Computed values

Calculations on MnCoPdNi [Pmm2] with GGA-PBEsol yield a magnetic moment of 1.53 μB/atom. With GGA-PBEsol, we obtain for AgCrS2 [R3m] a magnetic moment of 0.75 μB/atom. With revPBE, we obtain for V3CrTe6 [R-3] a magnetic moment of 0.91 μB/atom. Calculations on Cr2AsSb [P-6m2] with GGA-PBE yield a magnetic moment of 1.34 μB/atom. Calculations on the (100) surface of Fe2Co [Fmmm] (7.0 Å thick film) with DFT-LDA yield a magnetic moment of 2.33 μB/atom. Calculations on the (010) surface of Na2CuO2 [Immm] (4.5 Å thick film) with RPBE yield a magnetic moment of 0.00 μB/atom. Calculations on a (100) film of TiNbO4 (approximately 10 Å in thickness, {110}-oriented in the parent tetragonal frame, sulfur in place of the outermost oxygen) with PBEsol+U yield a magnetic moment of 0.08 μB/atom. With GGA-PBEsol, we obtain for the (001) surface of MnP [Pnma] (11.6 Å film) a magnetic moment of 0.77 μB/atom. Calculations on a (010) film of CoFe (approximately 10 Å thick, {110} in cubic notation, with titanium replacing the outermost iron) with GGA-PBEsol (remark: doubtful) yield a magnetic moment of 1.28 μB/atom. Calculations on Fe8SnGeSi6 [R3] with PBE+rVV10L yield a magnetic moment of 0.51 μB/atom. Calculations on CrSi [P2_13] with GGA-PBEsol yield a magnetic moment of 0.27 μB/atom. With GGA-PBEsol, we obtain for the (0001) surface of VAlO3 [R-3] (13.6 Å thick film) a magnetic moment of 0.40 μB/atom.